Calculated properties

| Crystal | Case | Method | Remark | Result |
|---|---|---|---|---|
| hydroxyl-terminated α-Al2O3(0001), 15.3 bridging OH per nm² | reaction O-H* + MgCp2 → O-Mg(C5H5)* + CpH (first ligand exchange), surface supercell of 1.37 nm² | HSE06-D3(BJ)//r2SCAN+rVV10 | r2SCAN+rVV10 missed its lab check on barriers; a higher saddle may lie on the way | transition-state energy relative to the adsorbed state 0.95 eV; E_TS relative to separated reactants -0.45 eV; activation energy of the reverse reaction starting from an intermediate 1.12 eV; overall energy barrier including desorption (largest rise from any state to a later one) 1.09 eV |
| random bcc Mo0.5Ta0.5 alloy | - | r2SCAN | - | average net atomic charge of Mo from Bader analysis -0.31 e; average net atomic charge of Ta from Bader analysis 0.31 e |
| a free-standing (11-20) film of 10 cation layers cut from wurtzite (P63mc) ZnO | with 3 H2O taken up on each face per 29 Å² cell | r2SCAN+rVV10 | not checked against measurements | surface stress f along the 5.20 Å cell axis (f > 0 for tension) -1.09 N/m; surface stress f_⊥ (perpendicular to the 5.20 Å cell edge, positive for tension) 0.35 N/m; magnitude of the surface shear stress along the 5.20 Å cell edge 0.00 N/m |
| Mg-Ta co-doped wurtzite AlN with 25% Mg and 12.5% Ta on the cation sites | (0001) film, ε_xx = ε_yy = +2%, single SQS cell (Al30Mg12Ta6N48) | LDA | the same calculation in r2SCAN+rVV10 missed its lab check | square of the thickness-mode electromechanical coupling factor k_t 37.4 % |